Calculated properties

Q: What does PBE+D3(BJ) give for NaAuB₂Te₄ (I422) (lattice fixed to that of NaAgB₂Te₄)?
A: The calculated band gap is 0.00 eV.

Q: What does DFT-LDA give for polar orthorhombic ZrO₂ (uniaxial strain ε = -1.2% along [100])?
A: The strain energy E_s is 1.709 meV/atom and the σ_uniaxial (tensile > 0) is -3.882 GPa.